formula & theory & remark & result \\
\hline
hexagonal WS$_{2}$ (0001) deposited on monoclinic Nb$_{2}$O$_{5}$ (100) & r2SCAN+rVV10 with HSE06 band edges & - & band offset VBM(WS$_{2}$) − VBM(Nb$_{2}$O$_{5}$) 2.97 eV; band offset CBM(WS$_{2}$) − CBM(Nb$_{2}$O$_{5}$) 0.37 eV \\
orthorhombic NdScO$_{3}$ (100) deposited on monoclinic La$_{2}$Si$_{2}$O$_{7}$ (011) & r2SCAN+rVV10 with HSE06 band edges & 4f levels left out & band offset VBM(NdScO$_{3}$) − VBM(La$_{2}$Si$_{2}$O$_{7}$) 0.44 eV; band offset CBM(NdScO$_{3}$) − CBM(La$_{2}$Si$_{2}$O$_{7}$) -0.38 eV \\
cubic CuBr (110) deposited on tetragonal ZnSiAs$_{2}$ (110) & r2SCAN+rVV10 with HSE06 band edges & this method missed its lab check & band offset VBM(CuBr) − VBM(ZnSiAs$_{2}$) -0.50 eV; band offset CBM(CuBr) − CBM(ZnSiAs$_{2}$) -0.01 eV \\
I-42d MgSiAs2(100) on I-42d MgGeAs2(100), fit 3 & r2SCAN+rVV10 with HSE06 band edges & not checked against measurements & band offset VBM(MgSiAs$_{2}$) − VBM(MgGeAs$_{2}$) -0.22 eV; band offset CBM(MgSiAs$_{2}$) − CBM(MgGeAs$_{2}$) 0.02 eV \\
R3m MoS2(0001) on P4mm PbTiO3(100) & r2SCAN+rVV10 with HSE06 band edges & - & band offset VBM(MoS$_{2}$) − VBM(PbTiO$_{3}$) 0.11 eV; band offset CBM(MoS$_{2}$) − CBM(PbTiO$_{3}$) -1.34 eV \\
cubic ZrOS (110) deposited on rhombohedral BaTiO$_{3}$ (11-20) & r2SCAN+rVV10 with HSE06 band edges & - & band offset VBM(ZrOS) − VBM(BaTiO$_{3}$) 1.91 eV; band offset CBM(ZrOS) − CBM(BaTiO$_{3}$) 1.72 eV \\
cubic SrO (100) deposited on cubic HfO$_{2}$ (111) & r2SCAN+rVV10 with HSE06 band edges & - & band offset VBM(SrO) − VBM(HfO$_{2}$) 2.72 eV; band offset CBM(SrO) − CBM(HfO$_{2}$) 2.06 eV \\
tetragonal AlInAs$_{2}$ (112) [zincblende (110)] deposited on tetragonal ZnSnP$_{2}$ (110), coincidence cell 4 & r2SCAN+rVV10 & not checked against measurements & band offset VBM(AlInAs$_{2}$) − VBM(ZnSnP$_{2}$) 0.17 eV; band offset CBM(AlInAs$_{2}$) − CBM(ZnSnP$_{2}$) 0.01 eV \\
hexagonal CdS (11-20) deposited on rhombohedral SnSb$_{2}$Te$_{4}$ (0001) & r2SCAN+rVV10 with HSE06 band edges & - & band offset VBM(CdS) − VBM(SnSb$_{2}$Te$_{4}$) -1.63 eV; band offset CBM(CdS) − CBM(SnSb$_{2}$Te$_{4}$) 0.34 eV \\
cubic CdSe (100) deposited on tetragonal Cu$_{2}$HgSiTe$_{4}$ (001) & r2SCAN+rVV10 with HSE06 band edges & - & band offset VBM(CdSe) − VBM(Cu$_{2}$HgSiTe$_{4}$) -0.50 eV; band offset CBM(CdSe) − CBM(Cu$_{2}$HgSiTe$_{4}$) 0.20 eV \\
tetragonal InGaAs$_{2}$ (001) [zincblende (100)] deposited on tetragonal ZnSnAs$_{2}$ (100), coincidence cell 3 & r2SCAN+rVV10 & not checked against measurements & band offset VBM(InGaAs$_{2}$) − VBM(ZnSnAs$_{2}$) -0.06 eV; band offset CBM(InGaAs$_{2}$) − CBM(ZnSnAs$_{2}$) -0.10 eV \\
tetragonal Ba$_{2}$ZrS$_{4}$ (001) deposited on tetragonal ZrO$_{2}$ (001) & r2SCAN+rVV10 with HSE06 band edges & - & band offset VBM(Ba$_{2}$ZrS$_{4}$) − VBM(ZrO$_{2}$) 2.19 eV; band offset CBM(Ba$_{2}$ZrS$_{4}$) − CBM(ZrO$_{2}$) -2.14 eV \\
hexagonal MoSe$_{2}$ (0001) deposited on hexagonal GaS (0001) & r2SCAN+rVV10 with HSE06 band edges & - & band offset VBM(MoSe$_{2}$) − VBM(GaS) 0.91 eV; band offset CBM(MoSe$_{2}$) − CBM(GaS) 0.03 eV \\
P63/mmc GaS(0001) on Fdd2 Sr3As4(010) & r2SCAN+rVV10 with HSE06 band edges & - & band offset VBM(GaS) − VBM(Sr$_{3}$As$_{4}$) -1.53 eV; band offset CBM(GaS) − CBM(Sr$_{3}$As$_{4}$) -0.38 eV \\
tetragonal CuAlTe$_{2}$ (001) deposited on tetragonal Ca$_{4}$P$_{2}$O (101) & r2SCAN+rVV10 with HSE06 band edges & - & band offset VBM(CuAlTe$_{2}$) − VBM(Ca$_{4}$P$_{2}$O) -0.59 eV; band offset CBM(CuAlTe$_{2}$) − CBM(Ca$_{4}$P$_{2}$O) -0.52 eV \\
cubic CdTe (110) deposited on orthorhombic YScO$_{3}$ (001) & r2SCAN+rVV10 with HSE06 band edges & - & band offset VBM(CdTe) − VBM(YScO$_{3}$) 1.93 eV; band offset CBM(CdTe) − CBM(YScO$_{3}$) -3.09 eV \\
monoclinic Y$_{2}$MoO$_{6}$ (100) deposited on cubic BN (110) & r2SCAN+rVV10 with HSE06 band edges & - & band offset VBM(Y$_{2}$MoO$_{6}$) − VBM(BN) -1.40 eV; band offset CBM(Y$_{2}$MoO$_{6}$) − CBM(BN) -3.87 eV \\
tetragonal AlInAs$_{2}$ (112) [zincblende (110)] deposited on cubic AlAs (110) & r2SCAN+rVV10 with HSE06 band edges & not checked against measurements & band offset VBM(AlInAs$_{2}$) − VBM(AlAs) 0.43 eV; band offset CBM(AlInAs$_{2}$) − CBM(AlAs) -0.15 eV \\
F-43m CdTe(100) on I-42d AgInTe2(001), fit 2 & r2SCAN+rVV10 with dielectric-dependent hybrid r2SCAN band edges & not checked against measurements & band offset VBM(CdTe) − VBM(AgInTe$_{2}$) -0.46 eV; band offset CBM(CdTe) − CBM(AgInTe$_{2}$) 0.23 eV \\
monoclinic Al$_{2}$O$_{3}$ (100) deposited on cubic ZnGa$_{2}$O$_{4}$ (100) & r2SCAN+rVV10 with HSE06 band edges & - & band offset VBM(Al$_{2}$O$_{3}$) − VBM(ZnGa$_{2}$O$_{4}$) 2.28 eV; band offset CBM(Al$_{2}$O$_{3}$) − CBM(ZnGa$_{2}$O$_{4}$) 4.50 eV \\
tetragonal AgGaTe$_{2}$ (101) deposited on tetragonal AgInSe$_{2}$ (101), coincidence cell 2 & r2SCAN+rVV10 & not checked against measurements & band offset VBM(AgGaTe$_{2}$) − VBM(AgInSe$_{2}$) 0.53 eV; band offset CBM(AgGaTe$_{2}$) − CBM(AgInSe$_{2}$) 0.80 eV \\
SiO$_{2}$ (101) (P4$_{1}$2$_{1}$2) deposited on hexagonal WSe$_{2}$ (0001) & r2SCAN+rVV10 with HSE06 band edges & - & band offset VBM(SiO$_{2}$) − VBM(WSe$_{2}$) -4.41 eV; band offset CBM(SiO$_{2}$) − CBM(WSe$_{2}$) 1.73 eV \\
orthorhombic Bi$_{2}$O$_{2}$S (110) deposited on cubic Cs$_{2}$ZrCl$_{6}$ (111) & r2SCAN+rVV10 with HSE06 band edges & - & band offset VBM(Bi$_{2}$O$_{2}$S) − VBM(Cs$_{2}$ZrCl$_{6}$) 2.42 eV \\
orthorhombic Ge$_{2}$ON$_{2}$ (110) deposited on monoclinic InGa$_{3}$N$_{4}$ (010) [wurtzite (11-20)] & r2SCAN+rVV10 with HSE06 band edges & - & band offset VBM(Ge$_{2}$ON$_{2}$) − VBM(InGa$_{3}$N$_{4}$) -1.48 eV; band offset CBM(Ge$_{2}$ON$_{2}$) − CBM(InGa$_{3}$N$_{4}$) 0.79 eV \\
Pmc21 ScAlN2(010) [wurtzite (10-10)] on Fm-3m Na2O(111) & r2SCAN+rVV10 with HSE06 band edges & - & band offset VBM(ScAlN$_{2}$) − VBM(Na$_{2}$O) 1.85 eV; band offset CBM(ScAlN$_{2}$) − CBM(Na$_{2}$O) 2.46 eV \\
tetragonal AgInSe$_{2}$ (110) deposited on tetragonal CaCrO$_{4}$ (101) & r2SCAN+rVV10 with HSE06 band edges & - & band offset VBM(AgInSe$_{2}$) − VBM(CaCrO$_{4}$) 2.78 eV; band offset CBM(AgInSe$_{2}$) − CBM(CaCrO$_{4}$) 0.10 eV \\
hexagonal AlN (10-10) deposited on tetragonal SnO$_{2}$ (100) & r2SCAN+rVV10 with HSE06 band edges & - & band offset VBM(AlN) − VBM(SnO$_{2}$) 0.51 eV; band offset CBM(AlN) − CBM(SnO$_{2}$) 3.30 eV \\
rhombohedral NaLuS$_{2}$ (0001) deposited on orthorhombic K$_{2}$Se$_{3}$ (110) & r2SCAN+rVV10 with HSE06 band edges & - & band offset VBM(NaLuS$_{2}$) − VBM(K$_{2}$Se$_{3}$) 0.44 eV; band offset CBM(NaLuS$_{2}$) − CBM(K$_{2}$Se$_{3}$) 2.21 eV \\
cubic SiGe (110) deposited on cubic TbNiSb (110) & r2SCAN+rVV10 with HSE06 band edges & 4f levels left out & band offset VBM(SiGe) − VBM(TbNiSb) 0.09 eV; band offset CBM(SiGe) − CBM(TbNiSb) 0.65 eV \\
Fm-3m MgS(100) on Cmc21 Cs2Se3(010) & r2SCAN+rVV10 with HSE06 band edges & - & band offset VBM(MgS) − VBM(Cs$_{2}$Se$_{3}$) -0.59 eV; band offset CBM(MgS) − CBM(Cs$_{2}$Se$_{3}$) 1.61 eV \\
P-4m2 Si3Ge(210) [diamond structure (310)] on C2/m Al2O3(100) & r2SCAN+rVV10 with HSE06 band edges & - & band offset VBM(Si$_{3}$Ge) − VBM(Al$_{2}$O$_{3}$) 3.86 eV; band offset CBM(Si$_{3}$Ge) − CBM(Al$_{2}$O$_{3}$) -1.95 eV \\
I-42d CdSiAs2(110) on P-4m2 AlGaAs2(100) [zincblende (110)] & r2SCAN+rVV10 with HSE06 band edges & not checked against measurements & band offset VBM(CdSiAs$_{2}$) − VBM(AlGaAs$_{2}$) 0.07 eV; band offset CBM(CdSiAs$_{2}$) − CBM(AlGaAs$_{2}$) -0.23 eV \\